[rVV10] GaNBr (space group C2/m): density = 2.998 g/cm³, mean distance to the nearest neighbour = 2.286 Å, lattice constant a = 6.213 Å, lattice constant b = 6.186 Å, lattice constant c = 9.515 Å, β of the conventional cell = 97.49 °
[GGA-PBEsol] YNaRbCsCl₆ (space group F4̄3m, cubic), ε_biax = -1.6% in the (001) plane: density = 3.097 g/cm³, mean distance to the nearest neighbour = 2.813 Å, shortest distance from Rb to its first shell of neighbours = 3.691 Å, longest distance from Rb to its first shell of neighbours = 3.735 Å, strain normal to the (001) plane = 0.716 %